Computed values

amorphous SiO2 network averaging 1/6 OH group per Si atom (model stoichiometry Si36O75H6), reaction Si-O + NH3 → Si-NH2 + H-O of one molecule with one Si-O bond, single typical site: bond length 1.62 Å, Si under attack with 4 O neighbors, departing O with 2 Si neighbors and a bond angle of 137°
functional: r²SCAN+rVV10
remark: the glass is a bond-switching model
ZPVE contribution to the reactant-complex energy (w.r.t. the infinitely separated molecule and glass): 0.09 eV
ZPE correction to the barrier measured from the separated reactants (free gas and empty glass): 0.11 eV
ZPE correction to ΔE_rxn (relative to the separated gas molecule and glass): 0.10 eV

hydrogenated amorphous SiCN with 21 atomic percent hydrogen (simulated as Si46N32C26H28), reaction Si-N + NH3 → Si-NH2 + H-N of one molecule with one Si-N bond, for a single 1.84 Å bond selected for its low transition-state energy, attacked Si coordinated by 1 N and 3 C, leaving N by 3 Si at 84° and 132° to that bond
functional: r²SCAN+rVV10
remark: the glass is a bond-switching model; this glass's gap and easiest reactions may be those of defects
ZPVE contribution to the reactant-complex energy (w.r.t. the infinitely separated molecule and glass): 0.15 eV
ZPE correction to ΔE_rxn (relative to the separated gas molecule and glass): 0.14 eV

porous methylated silica glass (SiCOH) containing two CH3 groups per three Si (modeled by Si27C18O45H54), reaction Si-CH3 + HF → Si-F + CH4 of one molecule with one Si-CH3 bond, attack on Si bonded to 3 O and 1 C, cleaving one typical 1.84 Å bond to C that carries 3 H and 1 Si, at 110°, 111° and 112° to that bond
functional: r²SCAN+rVV10
remark: the glass is a bond-switching model
ZPVE contribution to the reactant-complex energy (w.r.t. the infinitely separated molecule and glass): 0.07 eV
ZPE correction to the barrier measured from the separated reactants (free gas and empty glass): -0.02 eV
ZPE-corrected minus uncorrected reaction energy (relative to the free gas and the empty glass, by-product released to the gas phase): 0.05 eV

a-SiC:H with 42 at.% H (modeled as Si40C44H60), reaction Si-H + NH3 → Si-NH2 + H2 of one molecule with one Si-H bond, cleavage of one 1.49 Å bond chosen for a low-lying transition state, between an attacked Si bonded to 1 H and 3 C and a leaving H bonded to 1 Si
functional: r²SCAN+rVV10
remark: the glass is a bond-switching model
ZPVE contribution to the reactant-complex energy (w.r.t. the infinitely separated molecule and glass): 0.05 eV
ZPE-corrected minus uncorrected reaction energy (relative to the free gas and the empty glass, by-product released to the gas phase): -0.17 eV

borosilicate glass with an atomic ratio B:Si = 4:15 (modeled as Si30B8O72), reaction B-O + H2O → B-OH + H-O of one molecule with one B-O bond, at a single typical bond 1.36 Å long, where the attacked boron has 3 B–O bonds and the leaving oxygen has 1 O–B and 1 O–Si bonds 125° apart
functional: r²SCAN+rVV10
remark: the glass is a bond-switching model
ZPVE contribution to the reactant-complex energy (w.r.t. the infinitely separated molecule and glass): 0.12 eV
ZPE correction to the barrier measured from the separated reactants (free gas and empty glass): 0.00 eV
ZPE correction to ΔE_rxn (relative to the separated gas molecule and glass): 0.09 eV

amorphous SiBCN (hydrogen content 8 at.%, cell composition Si28B24N54C8H10), reaction B-N + H2O → B-OH + H-N of one molecule with one B-N bond, one B–N bond (1.46 Å) chosen for a low-lying TS, with 2 N and 1 C around the attacked B, and 1 B and 2 Si around the leaving N, whose other bonds lie at 109° and 114° to it
functional: r²SCAN+rVV10
remark: the glass is a bond-switching model; this glass's gap and easiest reactions may be those of defects
ZPVE contribution to the reactant-complex energy (w.r.t. the infinitely separated molecule and glass): 0.07 eV

hydrogenated amorphous silicon carbonitride (SiCN:H) with 39% H (modelled as Si36N22C28H54), reaction Si-CH3 + H2O → Si-OH + CH4 of one molecule with one Si-CH3 bond, at one 1.87 Å bond picked as typical, with the attacked Si bonded to 2 N and 2 C, and the leaving C to 3 H and 1 Si at angles of 110°, 111° and 113° to the bond
functional: r²SCAN+rVV10
remark: the glass is a bond-switching model
ZPVE contribution to the reactant-complex energy (w.r.t. the infinitely separated molecule and glass): 0.09 eV
ZPE correction to the barrier measured from the separated reactants (free gas and empty glass): -0.03 eV
ZPE-corrected minus uncorrected reaction energy (relative to the free gas and the empty glass, by-product released to the gas phase): 0.04 eV

carbon-doped oxide (SiCOH) with one CH3 per Si (amorphous Si22C22O33H66 model), reaction Si-O + HCl → Si-Cl + H-O of one molecule with one Si-O bond, representative scissile bond of 1.63 Å, attacked Si center bearing 3 O and 1 C, departing O 2-fold coordinated by Si with a bond angle of 133°
functional: r²SCAN+rVV10
remark: the glass is a bond-switching model
ZPVE contribution to the reactant-complex energy (w.r.t. the infinitely separated molecule and glass): 0.06 eV
ZPE correction to ΔE_rxn (relative to the separated gas molecule and glass): 0.13 eV

phosphosilicate glass with one P to eight Si (modelled as Si32P4O74), reaction Si-O + HBr → Si-Br + H-O of one molecule with one Si-O bond, at one 1.62 Å bond picked as typical, with the attacked Si bonded to 4 O, and the leaving O to 2 Si at an angle of 148° to the bond
functional: r²SCAN+rVV10
remark: the glass is a bond-switching model
ZPVE contribution to the reactant-complex energy (w.r.t. the infinitely separated molecule and glass): 0.06 eV
ZPE correction to ΔE_rxn (relative to the separated gas molecule and glass): 0.14 eV

amorphous SiOCN (hydrogen content 11 at.%, cell composition Si40O40N18C10H14), reaction Si-N + HF → Si-F + H-N of one molecule with one Si-N bond, one bond picked for low TS energy, r = 1.73 Å, attacked Si coordination: 3 O + 1 N, leaving N coordination: 1 H + 2 Si (116°, 116° to the bond)
functional: r²SCAN+rVV10
remark: the glass is a bond-switching model
ZPVE contribution to the reactant-complex energy (w.r.t. the infinitely separated molecule and glass): 0.07 eV
ZPE correction to ΔE_rxn (relative to the separated gas molecule and glass): 0.13 eV

Si-rich a-SiN:H with 13 at.% H (Si52N56H16 model), reaction Si-N + H2 → Si-H + H-N of one molecule with one Si-N bond, one bond chosen as representative, 1.75 Å long, coordination 4 N at the attacked Si and 3 Si at the leaving N, angles to the bond at that N 125° and 127°
functional: r²SCAN+rVV10
remark: the glass is a bond-switching model
ZPVE contribution to the reactant-complex energy (w.r.t. the infinitely separated molecule and glass): 0.04 eV
ZPE correction to ΔE_rxn (relative to the separated gas molecule and glass): 0.26 eV

amorphous SrTiO3, reaction Sr-O + H2O → Sr-OH + H-O of one molecule with one Sr-O bond, at one 2.76 Å bond picked for a low transition state, with the attacked Sr bonded to 7 O, and the leaving O to 2 Ti and 2 Sr at angles of 93°, 95° and 135° to the bond
functional: r²SCAN+rVV10
remark: a learned potential made the glass; other bonds change too
ZPVE contribution to the reactant-complex energy (w.r.t. the infinitely separated molecule and glass): 0.10 eV